First-principles data

tetragonal P42/nmc ZrO2 with Ge substituting 3.12% of the cations (zero stress, one Zr31GeO64 special quasirandom structure (SQS)) was studied in r2SCAN (remark: not checked against measurements), where its average high-frequency dielectric constant ε∞ equals 5.05.
Within r2SCAN, titanium-doped ZrO2 in the polar Pca2_1 phase, Ti on 12.5% of cation sites (zero stress, one Zr28Ti4O64 special quasirandom structure (SQS)) (remark: not checked against measurements) is found to have an average high-frequency dielectric constant ε∞ of 5.22.
monoclinic ZrO2, space group P21/c, doped with cobalt (9.38% of cation sites) and containing 4.69% compensating oxygen vacancies (zero stress, one Zr29Co3O61 special quasirandom structure (SQS)) was studied in r2SCAN (remark: not checked against measurements), where its average high-frequency dielectric constant ε∞ equals 4.80.
Cd-doped tetragonal (P42/nmc) ZrO2 with Cd on 9.38% of cation sites and compensating vacancies on 4.69% of O sites (zero stress, one Zr29Cd3O61 special quasirandom structure (SQS)) was studied in r2SCAN (remark: not checked against measurements; the tetragonal cell is distorted, and is tetragonal only on average), where its average high-frequency dielectric constant ε∞ equals 4.99.
Within r2SCAN, Yb-doped polar orthorhombic HfO2 (Pca2₁) with Yb on 12.5% of cation sites and charge-compensating vacancies on 3.12% of O sites (zero stress, one Hf28Yb4O62 special quasirandom structure (SQS)) (remark: not checked against measurements) is found to have an average high-frequency dielectric constant ε∞ of 4.57.
the tetragonal polymorph of ZrO2 (P42/nmc) with 6.25% of its cation sites taken by Sc and 3.12% by Mo (zero stress, one Zr29Sc2MoO64 special quasirandom structure (SQS)) was studied in r2SCAN+rVV10 (remark: not checked against measurements), where its average high-frequency dielectric constant ε∞ equals 5.14.
Ga-doped tetragonal (P42/nmc) ZrO2 with Ga on 12.5% of cation sites and compensating vacancies on 3.12% of O sites (epitaxially strained to the (001) plane of the polar phase at -2% biaxial strain, in its own lowest-energy orientation, single Zr28Ga4O62 SQS) was studied in LDA (remark: not checked against measurements; the tetragonal cell is distorted, and is tetragonal only on average), where its average high-frequency dielectric constant ε∞ equals 5.38.
tetragonal P42/nmc Hf0.5Zr0.5O2 with Ti substituting 6.25% of the cations (epitaxially strained to the (001) plane of the polar phase at -1% biaxial strain, in its own lowest-energy orientation, single Hf15Zr15Ti2O64 SQS) was studied in PBEsol (remark: not checked against measurements; the tetragonal cell is distorted, and is tetragonal only on average), where its average high-frequency dielectric constant ε∞ equals 5.43.
monoclinic (P21/c) Hf0.5Zr0.5O2 with Ca on 9.38% of the cation sites and compensating vacancies on 4.69% of the O sites (stress-free, one quasi-random Zr15Hf14Ca3O61 cell) was studied in r2SCAN (remark: not checked against measurements), where its average high-frequency dielectric constant ε∞ equals 4.50.
tetragonal (P42/nmc) HfO2 with uncompensated vacancies on 3.12% of the O sites (clamped to the polar phase's (111) plane at +2% biaxial strain, in its own lowest orientation, Hf32O62 cell) was studied in r2SCAN (remark: not checked against measurements; the tetragonal cell is distorted, and is tetragonal only on average), where its average high-frequency dielectric constant ε∞ equals 4.97.
Within r2SCAN+rVV10, Sr-doped tetragonal (P42/nmc) ZrO2 with Sr on 3.12% of cation sites and compensating vacancies on 1.56% of O sites (epitaxially strained to the (111) plane of the polar phase at 0% biaxial strain, in its own lowest-energy orientation, single Zr31SrO63 SQS) (remark: not checked against measurements) is found to have an average high-frequency dielectric constant ε∞ of 5.03.
Within r2SCAN+rVV10, Ga-doped tetragonal (P42/nmc) Hf0.5Zr0.5O2 with Ga on 6.25% of cation sites and compensating vacancies on 1.56% of O sites (epitaxially strained to the (111) plane of the polar phase at 0% biaxial strain, in its own lowest-energy orientation, single Hf15Zr15Ga2O63 SQS) (remark: not checked against measurements; the tetragonal cell is distorted, and is tetragonal only on average) is found to have an average high-frequency dielectric constant ε∞ of 4.85.
Within HSE06, Tb-doped polar orthorhombic HfO2 (Pca2₁) with Tb on 12.5% of cation sites and charge-compensating vacancies on 3.12% of O sites (zero stress, one Hf28Tb4O62 special quasirandom structure (SQS)) (remark: not checked against measurements) is found to have an average high-frequency dielectric constant ε∞ of 4.31.
cation-codoped polar orthorhombic HfO2 containing Si (3.12% of cation sites) and Ti (3.12% of cation sites) (zero stress, one Hf30SiTiO64 special quasirandom structure (SQS)) was studied in HSE06 (remark: not checked against measurements), where its average high-frequency dielectric constant ε∞ equals 4.42.
Within r2SCAN, the polar Pca2₁ phase of Hf0.5Zr0.5O2 doped with N on 9.38% of anion sites and compensated by vacancies on 4.69% of O sites (zero stress, one Hf16Zr16O55N6 special quasirandom structure (SQS)) (remark: not checked against measurements; a more distorted form of the stress-free polar phase is lower) is found to have an average high-frequency dielectric constant ε∞ of 5.14.
tetragonal (P42/nmc) Hf0.5Zr0.5O2 with Cd on 9.38% of the cation sites and compensating vacancies on 4.69% of the O sites (stress-free, one quasi-random Zr15Hf14Cd3O61 cell) was studied in LDA (remark: not checked against measurements; the tetragonal cell is distorted, and is tetragonal only on average; the cell is held, and may deform if free), where its average high-frequency dielectric constant ε∞ equals 5.28.
Within PBEsol, monoclinic P21/c ZrO2 co-doped with Y (12.5%) and Nb (12.5%) on the cation sublattice (zero stress, one Zr24Y4Nb4O64 special quasirandom structure (SQS)) (remark: not checked against measurements) is found to have an average high-frequency dielectric constant ε∞ of 5.40.
Within LDA, monoclinic Hf0.5Zr0.5O2, space group P21/c, doped with nickel (6.25% of cation sites) and containing 3.12% compensating oxygen vacancies (zero stress, one Hf15Zr15Ni2O62 special quasirandom structure (SQS)) (remark: not checked against measurements; the gap is narrow, which makes responses unsure) is found to have an average high-frequency dielectric constant ε∞ of 5.35.
tetragonal (P42/nmc) HfO2 with Ti on 6.25% of the cation sites (clamped to the polar phase's (111) plane at -2% biaxial strain, in its own lowest orientation, one quasi-random Hf30Ti2O64 cell) was studied in PBEsol (remark: not checked against measurements; the tetragonal cell is distorted, and is tetragonal only on average), where its average high-frequency dielectric constant ε∞ equals 5.11.
monoclinic (P21/c) HfO2 with Sn on 37.5% of the cation sites (stress-free, one quasi-random Hf20Sn12O64 cell) was studied in LDA (remark: not checked against measurements; the monoclinic phase is strongly distorted), where its average high-frequency dielectric constant ε∞ equals 4.89.
Within r2SCAN+rVV10, monoclinic HfO2, space group P21/c, doped with strontium (6.25% of cation sites) and containing 3.12% compensating oxygen vacancies (zero stress, one Hf30Sr2O62 special quasirandom structure (SQS)) (remark: not checked against measurements) is found to have an average high-frequency dielectric constant ε∞ of 4.46.
cation-codoped polar orthorhombic Hf0.5Zr0.5O2 containing Ca (6.25% of cation sites) and Nb (12.5% of cation sites) (zero stress, one Hf13Zr13Nb4Ca2O64 special quasirandom structure (SQS)) was studied in PBEsol (remark: not checked against measurements), where its average high-frequency dielectric constant ε∞ equals 5.48.
Al-doped tetragonal (P42/nmc) Hf0.5Zr0.5O2 with Al on 6.25% of cation sites and compensating vacancies on 1.56% of O sites (epitaxially strained to the (111) plane of the polar phase at +2% biaxial strain, in its own lowest-energy orientation, single Hf15Zr15Al2O63 SQS) was studied in r2SCAN+rVV10 (remark: not checked against measurements; the tetragonal cell is distorted, and is tetragonal only on average), where its average high-frequency dielectric constant ε∞ equals 4.76.
Within PBEsol, monoclinic P21/c Hf0.5Zr0.5O2 co-doped with Y (12.5%) and W (6.25%) on the cation sublattice (zero stress, one Hf13Zr13Y4W2O64 special quasirandom structure (SQS)) (remark: not checked against measurements) is found to have an average high-frequency dielectric constant ε∞ of 5.20.